{"formula": "Mo(110) surface with a 1/2 ML (2×1) oxygen overlayer in threefold sites", "case": "Cl atom (bonded to 3 Mo of the surface) of the adsorbed product of the step HfCl4 → HfCl3* + Cl*, surface coverage 0.89 nm⁻²", "xc": "PBEsol ΔSCF on r²SCAN+rVV10 geometries", "remark": "not checked against measurements; the product may have lower forms", "Cl 2p3/2 binding energy shift relative to Cl bonded to Hf in gas-phase HfCl4 (work function of the adsorbate-free surface added) [eV]": -1.92}